Computed values

- Sn$_3$Ca$_3$Sr$_4$N$_2$ (Cmmm, orthorhombic): r²SCAN Sn 5s orbital occupancy per atom 1.7, E$_F$-referenced center of mass of the occupied Sn 5s partial DOS -7.07 eV, Sn 5p orbital occupancy per atom 3.8, E$_F$-referenced center of mass of the occupied Sn 5p partial DOS -1.72 eV, N 2p orbital occupancy per atom 4.9, E$_F$-referenced center of mass of the occupied N 2p partial DOS -1.90 eV
- Zr3Tc2Al (P4/mmm): r²SCAN Zr 4d orbital occupancy per atom 3.0, E$_F$-referenced center of mass of the occupied Zr 4d partial DOS -1.98 eV, Tc 4d orbital occupancy per atom 6.2, E$_F$-referenced center of mass of the occupied Tc 4d partial DOS -1.74 eV, Al 3p orbital occupancy per atom 2.3, E$_F$-referenced center of mass of the occupied Al 3p partial DOS -2.35 eV
- Zn$_5$Pt$_2$Ba (Immm, orthorhombic): r²SCAN Ba 5p orbital occupancy per atom 6.0, E$_F$-referenced center of mass of the occupied Ba 5p partial DOS -13.89 eV, Pt 5d orbital occupancy per atom 9.4, E$_F$-referenced center of mass of the occupied Pt 5d partial DOS -3.56 eV, Zn 3d orbital occupancy per atom 10, E$_F$-referenced center of mass of the occupied Zn 3d partial DOS -7.40 eV
- Y2Pd3AgSn4 (P-4m2): r²SCAN Y 4d orbital occupancy per atom 2.0, E$_F$-referenced center of mass of the occupied Y 4d partial DOS -2.04 eV, Pd 4d orbital occupancy per atom 9.3, E$_F$-referenced center of mass of the occupied Pd 4d partial DOS -3.48 eV, Ag 4d orbital occupancy per atom 9.7, E$_F$-referenced center of mass of the occupied Ag 4d partial DOS -5.35 eV
- SnIn$_2$Pd$_3$Sc$_3$ (Amm2, orthorhombic): r²SCAN Sc 3d orbital occupancy per atom 1.7, E$_F$-referenced center of mass of the occupied Sc 3d partial DOS -1.98 eV, Pd 4d orbital occupancy per atom 9.3, E$_F$-referenced center of mass of the occupied Pd 4d partial DOS -3.50 eV, In 5s orbital occupancy per atom 1.2, E$_F$-referenced center of mass of the occupied In 5s partial DOS -5.98 eV
- La5Ga (C2/m): r²SCAN La 5d orbital occupancy per atom 2.2, E$_F$-referenced center of mass of the occupied La 5d partial DOS -1.03 eV, La 4f orbital occupancy per atom 0.1, E$_F$-referenced center of mass of the occupied La 4f partial DOS -0.68 eV, Ga 4s orbital occupancy per atom 1.2, E$_F$-referenced center of mass of the occupied Ga 4s partial DOS -6.00 eV
- Mn$_3$Se$_2$S$_4$ (P3m1, trigonal): r2SCAN+rVV10 Mn 3d orbital occupancy per atom 5.3, E$_F$-referenced center of mass of the occupied Mn 3d partial DOS -3.84 eV, Se 4p orbital occupancy per atom 4.4, E$_F$-referenced center of mass of the occupied Se 4p partial DOS -3.31 eV, S 3p orbital occupancy per atom 4.6, E$_F$-referenced center of mass of the occupied S 3p partial DOS -3.52 eV
- BeHfSi (P6$_3$/mmc, hexagonal): r²SCAN Hf 5d orbital occupancy per atom 3.2, E$_F$-referenced center of mass of the occupied Hf 5d partial DOS -2.92 eV, Si 3p orbital occupancy per atom 2.8, E$_F$-referenced center of mass of the occupied Si 3p partial DOS -4.07 eV